First-principles data

DFT-r2SCAN predicts that interstitial O in amorphous In-Ga oxide (In:Ga = 2:1) (at a site where it rests at charge 0 as a peroxide ion, with O bonded to Ga at 1.90 Å, In at 2.28 Å, and O bonded to Ga at 1.89 Å, In at 2.48 Å) (remark: a learned potential made the glass; not checked against measurements, and a related check on crystals missed; a single hole may be bound too weakly; one site in one model; a lower form of another sort isn't counted) has a transition level ε(0/-) measured down from the CBM of 0.47 eV, a transition level ε(-/2-) measured down from the CBM of 0.71 eV, an acceptor ionization energy (0/-) of 0.94 eV and a transition level ε(-/2-) measured from the VBM of 0.70 eV. optB88-vdW//r2SCAN+rVV10 gives the reaction [C5H7O2]* + Hf(OiPr)4 → OiPr* + [C5H7O2]Hf(OiPr)3 (Hf(OiPr)4 = tetraisopropoxohafnium) at a full inhibitor layer of acetylacetone (enol) (bound by Hacac + NH2* → C5H7O2* + NH3; 3.4 per nm²), less one molecule per cell, on non-crystalline Si3N4 with 4.3 surface NH2 and 4.3 surface NH per square nanometer (simulation cell cross-section 1.16 nm²) (remark: not checked against measurements; crowded by its periodic images; its edge-sharing tetrahedra may be unusually reactive; one patch of a glass that a learned potential made; the slab has a lower form) a surface reaction barrier starting from the adsorbed state of 2.85 eV. DFT-r2SCAN gives the Ti_Cu-H_i pair in Cu (Fm-3m) (108-site cell, d_pair = 1.87 Å, 3 host neighbors in common, CN(H–Cu) = 3) a shortest H-Cu interatomic distance of 1.63 Å. DFT-HSE06 gives near-interfacial V_O in model 2 of an amorphous SiO2/InGaZnO4 bilayer, both layers amorphous (site in the amorphous InGaZnO4 film, 3.4 Å off interface 2, bonds to 1 gallium, 1 indium and 1 zinc) (remark: one site in one model; a metastable level; the glass itself may hold the carrier; this method missed its lab check) an E(+1/0) − E_V, with E_V of amorphous InGaZnO4 of 2.06 eV, a depth of the (+1/0) defect level below the conduction band edge of amorphous InGaZnO4 of 0.57 eV, an E(+1/0) − E_V, with E_V of amorphous SiO2 of 2.80 eV and a depth of the (+1/0) defect level below the conduction band edge of amorphous SiO2 of 4.67 eV. r2SCAN+rVV10 gives a freestanding HfO2 membrane with (101) faces and 12 cation layers, derived from the polar oIII polymorph (Pca2_1) (spontaneous polarization along c, positive termination gains 1 F⁻ and negative termination has 1 O swapped for F, both per 36 Å²) (remark: not checked against measurements; the k-mesh can miss a band edge) an ionization potential (IP) on the positive-polarization side of 6.95 eV, an IP (P⁻ surface) of 7.35 eV, a χ (P⁺ surface) of 2.70 eV, a P− surface electron affinity of 3.10 eV and a calculated band gap (counting any surface states) of 4.25 eV. PBEsol on HSE06 geometries predicts that a Fe-on-Ga substitution adjacent to a Ga vacancy in wurtzite GaN (P6_3mc) (charge -3, spin 5/2, about C1 symmetry, nucleus: Ga with 4 N at 1.86 to 1.98 Å, 3.13 Å from the atom with the most spin) has a ⁶⁹Ga quadrupole coupling constant of -23.7 MHz and a site spin magnetisation (Voronoi-cell integration) of 0.030 electrons. r2SCAN+rVV10 gives the reaction nPrCOOH → C4H7O2* + H* (by C-H scission; nPrCOOH = butanoic acid) on bare W(110) (1.13 nm² cell) a C–H separation at the saddle point for the bond that breaks of 1.52 Å and a TS imaginary frequency (lower bound) of 950 cm^-1. HSE06 on r2SCAN+rVV10 geometries gives polar orthorhombic (Pca21) HfO2 with Cd on 9.38% of the cation sites and compensating vacancies on 4.69% of the O sites (stress-free, one quasi-random Hf29Cd3O61 cell, lowest unconstrained path found for polarization reversal in 32 formula units) (remark: the saddle is unconfirmed) a calculated band gap (at the transition state) of 4.73 eV. DFT-r2SCAN predicts that an O atom (bonded to 3 In and 1 Zn; 2.91 Å from the defect) at interstitial H (charge -1; as H on metal; nearest metals Zn at 1.8 Å, In at 1.9 Å, In at 2.8 Å, Zn at 3.1 Å and Ga at 3.3 Å) in amorphous In-Ga-Zn-O (In:Ga:Zn = 3:1:2) (remark: such values missed their lab check; a learned potential made the glass; usually not the lowest form at this charge) has a ¹⁷O quadrupolar coupling constant C_Q of -2.83 MHz and an electric-field-gradient (EFG) asymmetry η of 0.54. DFT-r2SCAN predicts that a Hf-on-In substitution adjacent to interstitial O in InGaZnO4 (P2/m) (cation-ordered structure, lowest-energy configuration for each charge state) (remark: the supercell may bias an open shell's anisotropy; not checked against measurements) has a P_min (q = +2, E_F at VBM), lowest principal value of the elastic dipole tensor P_ij (P > 0 for expansion) of 4.1 eV, an intermediate principal component of the defect elastic dipole in charge state +2, Fermi energy at the valence-band maximum, positive for a defect that expands the host of 11.8 eV and an elastic dipole tensor, max. principal value (q = +2, E_F at VBM, > 0 for expansion) of 26.1 eV. PBE0-D3(BJ) gives gaseous Ti(C5Me5)(OiPr)3 a closest Ti-C separation between the central atom and its ligands of 2.361 Å, a longest center-to-ligand Ti-C distance of 2.404 Å, a closest Ti-O separation between the central atom and its ligands of 1.792 Å, a longest center-to-ligand Ti-O distance of 1.842 Å, an IAO atomic charge at the Ti centre of 1.43 e and an atoms-in-molecules (AIM) charge of the central Ti atom of 2.17 e. DFT-r2SCAN gives an H atom (neighbours Ga at 1.59 Å (which has 3 O), Zn at 1.81 Å (3 O), In at 2.39 Å (4 O); nearest O at 2.58 and 2.65 Å) at an O vacancy holding one H (charge -1; as H on metal; the missing O was bonded to 1 In, 1 Ga and 2 Zn; nearest metals In at 1.9 Å, Ga at 1.9 Å, Zn at 2.4 Å, Zn at 2.4 Å and Zn at 3.4 Å) in amorphous In-Ga-Zn-O (In:Ga:Zn = 2:1:3) (remark: such values missed their lab check, which had only other elements; a learned potential made the glass; it may ionize in a larger cell; metals trap two of the electrons, and in HSE06 such forms are almost never as stable as charge +1) a ²H quadrupolar coupling constant (C_Q) of 0.076 MHz and an electric-field-gradient (EFG) asymmetry η of 0.38. a collision-limit estimate on PBE0-D3(BJ) gives the gas-phase reaction WI5 → WI4 + I (remark: not checked against measurements) an upper limit of log10 k∞ (k∞ in s⁻¹) at 200 °C of 2.8, an upper limit of log10 k∞ (k∞ in s⁻¹) at 300 °C of 5.0 and an upper limit of log10 k∞ (k∞ in s⁻¹) at 400 °C of 6.6. ωB97M-V//ωB97X-D3(BJ) gives the gas-phase ion-pair formation e⁻ + VO(OiPr)2 → VO(OiPr)⁻ + OiPr⁺ (rearranged) + e⁻ (remark: not checked against measurements) a thermodynamic energy threshold E_thr at 0 K of 8.54 eV. ωB97M-V/SMD//B3LYP-D4 gives the aqueous cleavage of the Si-O bond of SiF3-OSi(OH)3 (a cluster model of SiO2) by HF with HCl (3 further explicit waters, etchant at 1 mol/L, its parts already together, associative path) (remark: this method missed its lab check) an E_el(reactant complex) − E_el(separated reactants) of -54.7 kJ/mol, an electronic energy of TS1 (Si–F bond formation and H transfer) relative to the separated reactants of -48.3 kJ/mol, an electronic energy of adduct IM1 with respect to the separated reactants of -82.0 kJ/mol, an electronic energy of the second transition state relative to the separated reactants (Si-O forms and H transfer) of -49.0 kJ/mol, an electronic energy of the second intermediate (adduct) relative to the isolated reactants of -61.9 kJ/mol and a TS3 electronic energy (H transfer, vs. free reactants) of -63.5 kJ/mol. CCSD(T)//ωB97X-D3(BJ) gives the homogeneous gas reaction in which RhCl(PF3) oxidatively adds HCl to afford RhHCl2(PF3) (remark: the same calculation in ωB97M-V missed its lab check on activation energies; its basis overbinds saddles with such heavy atoms, so the barrier is probably too low) an activation enthalpy ΔH‡ at 298 K for the triplet pathway from isolated reactants of 22.1 kJ/mol.